DFT results

formula; system; theory; remark; net atomic charge of that N from Bader analysis [e]
N on O's site in amorphous In-Ga-Zn oxide (In:Ga:Zn = 2:3:1); charge 0, with N bonded to Ga at 1.94 Å, In at 2.13 Å, In at 2.25 Å; r2SCAN; a learned potential made the glass; -1.18
N on O's site in amorphous In-Ga-Zn oxide (In:Ga:Zn = 2:1:3); charge 0, with N bonded to Ga at 1.89 Å, Zn at 1.98 Å, Zn at 2.05 Å, In at 2.19 Å; r2SCAN; a learned potential made the glass; -1.29
N on O's site in amorphous In-Ga-Zn oxide (In:Ga:Zn = 1:1:4); charge 0, with N bonded to Ga at 1.90 Å, Ga at 1.91 Å, Zn at 1.92 Å; r2SCAN; a learned potential made the glass; -1.16
one N atom replacing one O atom in amorphous In-Ga-Zn oxide (In:Ga:Zn atomic ratio 1:3:2); charge 0, with N bonded to Zn at 1.90 Å, Ga at 1.90 Å, In at 2.21 Å; r2SCAN; a learned potential made the glass; -1.14
one N atom replacing one O atom in amorphous In-Ga-Zn oxide (In:Ga:Zn atomic ratio 1:4:1); charge state 0, bond lengths N–Ga 1.90 and 1.92 Å, N–In 2.27 Å; r2SCAN; a learned potential made the glass; -1.16
single N-for-O substitution in amorphous-phase InGaZnO4; charge 0, with N bonded to In at 2.09 Å, Zn at 2.17 Å, In at 2.23 Å, In at 2.30 Å; r2SCAN; a learned potential made the glass; -1.15
N on O's site in amorphous In-Ga oxide (In:Ga = 1:1); charge 0, with N bonded to Ga at 1.88 Å, In at 2.13 Å, In at 2.19 Å; r2SCAN; a learned potential made the glass; -1.11
N on O's site in amorphous In-Ga-Zn oxide (In:Ga:Zn = 1:1:2); charge 0, with N bonded to Ga at 1.97 Å, Zn at 1.98 Å, In at 2.12 Å, Zn at 2.18 Å; r2SCAN; a learned potential made the glass; -1.25
substitutional N on the O site in amorphous In-Zn-O (In:Zn = 1:2); defect of charge 0, N–Zn, N–In and N–In bonds 1.87, 2.07 and 2.09 Å long, respectively; r2SCAN; a learned potential made the glass; -1.12
N on O's site in amorphous In-Ga-Zn oxide (In:Ga:Zn = 5:1:6); charge 0, with N bonded to Zn at 2.03 Å, Zn at 2.05 Å, In at 2.19 Å, In at 2.19 Å; r2SCAN; a learned potential made the glass; -1.21
substitutional N on the O site in amorphous In-Zn-O (In:Zn = 1:5); charge 0, with N bonded to Zn at 1.91 Å, Zn at 2.04 Å, Zn at 2.05 Å, In at 2.42 Å; r2SCAN; a learned potential made the glass; -1.21
N on O's site in amorphous In-Ga-Zn oxide (In:Ga:Zn = 3:2:1); charge 0, with N bonded to Ga at 1.90 Å, Zn at 1.98 Å, In at 2.12 Å, Zn at 2.16 Å; r2SCAN; a learned potential made the glass; -1.22
one N atom replacing one O atom in amorphous In-Ga-Zn oxide (In:Ga:Zn atomic ratio 3:1:2); charge 0, with N bonded to Ga at 1.88 Å, Zn at 1.98 Å, In at 2.11 Å, Zn at 2.15 Å; r2SCAN; a learned potential made the glass; -1.23
substitutional N on the O site in amorphous Ga-Zn-O (Ga:Zn = 5:1); q = 0, N bound to Ga (1.88 Å), Ga (1.91 Å) and Ga (1.94 Å); r2SCAN; a learned potential made the glass; -1.15
substitutional N on the O site in amorphous Ga-Zn-O (Ga:Zn = 1:2); charge 0, with N bonded to Ga at 1.88 Å, Zn at 1.94 Å, Zn at 2.03 Å, Zn at 2.06 Å; r2SCAN; a learned potential made the glass; -1.23
substitutional N on the O site in amorphous Ga-Zn-O (Ga:Zn = 1:1); defect of charge 0, N–Ga, N–Zn and N–Zn bonds 1.84, 1.89 and 1.94 Å long, respectively; r2SCAN; a learned potential made the glass; -1.13